Calculations on SnFeH in Pmma with rVV10 (remark: without LO-TO splitting) yield a top zone-centre optical mode of 1197 cm⁻¹.
Calculations on cubic Laves phase Au2Pb with PET-OMat-S (machine-learned potential) (remark: without LO-TO splitting) yield a top zone-centre optical mode of 168 cm⁻¹.
With MACE-MPA-0 (machine-learned potential), we obtain for AlCoCuRu in P4mm (remark: without LO-TO splitting) a top zone-centre optical mode of 292 cm⁻¹.
With GGA-PBEsol, we obtain for O3SiSn in Cmcm (remark: without LO-TO splitting) a top zone-centre optical mode of 755 cm⁻¹.
Calculations on BaS4Sn3 in Cmmm with PET-OMat-S (machine-learned potential) (remark: without LO-TO splitting) yield a top zone-centre optical mode of 241 cm⁻¹.
With r²SCAN, we obtain for AgBaHfNaS4 in I-4 (remark: without LO-TO splitting) a top zone-centre optical mode of 373 cm⁻¹.
Calculations on Ga2In2PSb3 in R-3m with GGA-PBEsol (remark: without LO-TO splitting) yield a top zone-centre optical mode of 180 cm⁻¹.
Calculations on Hf2FeN in P63/mmc with PET-OMat-S (machine-learned potential) (remark: without LO-TO splitting) yield a top zone-centre optical mode of 459 cm⁻¹.
Calculations on Hg5ZnS2Te4 in Cm with Stillinger-Weber (force field) (remark: without LO-TO splitting) yield a top zone-centre optical mode of 390 cm⁻¹.
With GGA-PBEsol, we obtain for BaGaO3 in Pm-3m (remark: without LO-TO splitting) a top zone-centre optical mode of 510 cm⁻¹.
With BEEF-vdW, we obtain for Pb2Sn2SSe3 in P4mm (remark: without LO-TO splitting) a top zone-centre optical mode of 192 cm⁻¹.
Calculations on Co5Ta4 in I4/mmm with PET-OMat-S (machine-learned potential) (remark: without LO-TO splitting) yield a top zone-centre optical mode of 255 cm⁻¹.
Calculations on CeIn3Sc2 in P4/mmm with GGA-PBEsol (remark: without LO-TO splitting) yield a top zone-centre optical mode of 195 cm⁻¹.
Calculations on Ga4O7Sn in Pc with MACE-MPA-0+D3(BJ) (machine-learned potential) (remark: without LO-TO splitting) yield a top zone-centre optical mode of 713 cm⁻¹.
With MACE-MPA-0+D3(BJ) (machine-learned potential), we obtain for Zr2SOH2Br2 in Pm (remark: without LO-TO splitting) a top zone-centre optical mode of 1335 cm⁻¹.
Calculations on Nb2MnIr2NiAl2 in P-4m2 with PET-OMat-S (machine-learned potential) (remark: without LO-TO splitting) yield a top zone-centre optical mode of 332 cm⁻¹.
With GGA-PBEsol, we obtain for alpha-Cr2Zr (remark: without LO-TO splitting) a top zone-centre optical mode of 349 cm⁻¹.
Calculations on Fe5Mn3 in I4/mmm with MACE-MPA-0 (machine-learned potential) (remark: without LO-TO splitting) yield a top zone-centre optical mode of 216 cm⁻¹.
Calculations on Ni5Li2Sn in I4/mmm with SevenNet-0 (machine-learned potential) (remark: doubtful: it relaxed to a cell whose proportions differ from the given one's by over 8%; without LO-TO splitting) yield a top zone-centre optical mode of 510 cm⁻¹.
Calculations on Al4Ir5W in P4/mmm with GGA-PBEsol (remark: without LO-TO splitting) yield a top zone-centre optical mode of 442 cm⁻¹.
With GGA-PBEsol, we obtain for Be4CsSb3 in P4/mmm (remark: without LO-TO splitting) a top zone-centre optical mode of 474 cm⁻¹.
With MACE-MPA-0 (machine-learned potential), we obtain for BrO4Y3 in P4/mmm (remark: without LO-TO splitting) a top zone-centre optical mode of 546 cm⁻¹.
With HSE, we obtain for NbCoSi in R-3m (remark: without LO-TO splitting) a top zone-centre optical mode of 368 cm⁻¹.
With rVV10, we obtain for H12NiTa2 in P-1 (remark: without LO-TO splitting) a top zone-centre optical mode of 1778 cm⁻¹.